Q: What does HISS give for CdHg2Zn2Se5(100) (Imm2, orthorhombic) (4.2 Å thick film)?
A: The theoretical band gap is 2.52 eV.

Task: estimate the GGA-PBEsol result for a neutral vacant Ge site in Zr4NiGe (I422, tetragonal) (24-atom supercell).
Answer: density of states within about 0.4 eV of the Fermi level 1.166 states/eV per atom

Task: estimate the r²SCAN result for HfCrSi(010) (Pnma, orthorhombic) (3.4 Å thick film).
Answer: theoretical band gap 0.00 eV

Q: What does HSE give for Ca5Au2 (C2/c, monoclinic)?
A: The theoretical band gap is 0.00 eV.

Q: What does HSE give for In4P3As(11-20) (R3m, rhombohedral) (10.5 Å thick film)?
A: The mean distance to the nearest neighbour is 2.546 Å, the distance between the film's outermost nuclei is 9.158 Å and the shortest distance between two atoms is 2.508 Å.

Q: What does SCAN+rVV10 give for Ta2NbWC3 (R3m, rhombohedral)?
A: The density of states within about 0.4 eV of the Fermi level is 0.353 states/eV per atom.

Q: What does r²SCAN give for Zr4PdAu(110) (P4/mmm, tetragonal) (4.7 Å thick film)?
A: The density of states within about 0.2 eV of the Fermi level is 1.241 states/eV per atom.

Task: estimate the r²SCAN+SOC result for a Sb-on-Bi substitution in In4BiTe2 (I41/amd, tetragonal) (1 out of 4) (remark: doubtful: it includes the strain energy of another functional's geometry).
Answer: substitution energy -0.05 eV

Q: What does HSE give for Sc5Ag4Al(110) (P4/mmm, tetragonal) (7.2 Å thick film)?
A: The theoretical band gap is 0.00 eV.

Q: What does r²SCAN+D3(BJ) give for P substituting for Se (site 2 of 4) in TaMo4S6Se4 (Cm) (1 in 8)?
A: The substitution energy is 1.34 eV.

Task: estimate the r²SCAN result for LaIrGa3(100) (I4mm, tetragonal) (4.3 Å thick film).
Answer: work function 3.75 eV

Q: What does GGA-PBEsol give for a Ge-on-C substitution in LuB2C (Pbam, orthorhombic) (1 out of 8)?
A: The density of states within about 0.4 eV of the Fermi level is 0.187 states/eV per atom.

Q: What does r²SCAN give for neutral As on the Sc site (next to 3 As and 3 Te) in Sc8SiAs3Te4 (R-3m, rhombohedral) (32-atom supercell)?
A: The density of states within about 0.4 eV of the Fermi level is 0.373 states/eV per atom.

Q: What does r²SCAN+rVV10 give for a sheet of CoPtSe4 (C2/m) (1 layer)?
A: The cleavage energy is 0.67 J/m2.

Q: What does PBEsol+DMFT give for gamma-PdCl2?
A: The largest lasting moment of a d shell in the paramagnet is 0.024 μB and the largest instantaneous moment of a d shell is 0.836 μB.

Q: What does HISS give for a Pt-on-Ir substitution in MoIrO6 (P4/mnc, tetragonal) (1 out of 4) (remark: doubtful: the cell isn't fully relaxed)?
A: The density of states within about 0.4 eV of the Fermi level is 0.106 states/eV per atom.

Q: What does optB88-vdW give for Li5NBr2(010) (Immm, orthorhombic) (12.0 Å thick film)?
A: The ionization energy is 3.46 eV.

Q: What does r²SCAN+D3(BJ) give for a neutral native Hf interstitial in Hf4SSe7 (Pm, monoclinic) (supercell size: 24 atoms, reference: pure elements) (remark: doubtful)?
A: The formation energy is -0.94 eV.

Q: What does WC give for a neutral vacant In site in NbMn4In (F-43m, cubic) (supercell size: 24 atoms, reference: pure elements) (remark: doubtful: it includes the strain energy of another functional's geometry)?
A: The formation energy is 4.08 eV.

Q: What does GGA-PBEsol give for Li2BaMnV2O8 (P-3, trigonal)?
A: The largest spin moment on one atom is 4.053 μB.

Task: estimate the r²SCAN result for a film with its surfaces parallel to the (11-20) planes of Y2PtAs2 (about 8 Å thick, orientation given in the ordered crystal's axes, with silver in place of the outermost platinum).
Answer: work function 3.57 eV

Q: What does PET-OMat-S (machine-learned potential) give for V3WRu2 (Cmmm, orthorhombic)?
A: The shear modulus (Hill average) is 106.4 GPa, the Young's modulus (Hill average) is 277.4 GPa, the Poisson's ratio (Hill average) is 0.304, the longitudinal speed of sound in a polycrystal is 5.940 km/s, the transverse speed of sound in a polycrystal is 3.153 km/s and the elastic Debye temperature is 435.9 K.

Task: estimate the TASK result for the (001) surface of Zr2Ag4Zn3 (Fmmm) (6.7 Å film).
Answer: work function 3.97 eV

Q: What does optPBE-vdW give for a Pb-on-Sn substitution (next to 4 Ge) in Sn2Ge3 (C2/c, monoclinic) (1 out of 12)?
A: The density of states within about 0.4 eV of the Fermi level is 0.120 states/eV per atom.

Q: What does GGA-PBEsol give for a neutral Ba vacancy in BaSb2P (C2/m) (32-atom cell, from the pure elements)?
A: The formation energy is 3.79 eV.

Task: estimate the HSE result for clinopyroxene NaScGe2O6(001) (8.0 Å thick film).
Answer: electron affinity 3.37 eV

Task: estimate the BEEF-vdW result for a neutral C interstitial in Sr3LaPt8 (Cm, monoclinic) (supercell size: 36 atoms, reference: pure elements) (remark: doubtful: it includes the strain energy of another functional's geometry).
Answer: formation energy 2.34 eV

Task: estimate the HISS result for a neutral native Cl interstitial in InSbCl6 (P312, trigonal) (24-atom supercell).
Answer: theoretical gap between filled and empty levels 1.982 eV, net spin moment of the cell 1 μB and largest spin moment on one atom 0.514 μB

Q: What does GGA-PBEsol give for BaPdTe(100) (I41md, tetragonal) (9.2 Å thick film)?
A: The surface energy is 0.78 J/m2.

Q: What does r²SCAN give for IrIn3(001) (Cmcm, orthorhombic) (8.7 Å thick film)?
A: The surface energy is 0.87 J/m2.

Q: What does r²SCAN give for RhCo3(110) (P4/mmm, tetragonal) (7.2 Å thick film)?
A: The density of states within about 0.2 eV of the Fermi level is 0.872 states/eV per atom, the spin polarisation near the Fermi level is -72.01 % and the largest spin moment on one atom is 2.101 μB.

Q: What does r²SCAN+D3(BJ) give for a neutral vacant S site (site 4 of 7) in Ti2Mo2S7Te (P3m1, trigonal) (supercell size: 36 atoms, reference: pure elements)?
A: The formation energy is 3.58 eV.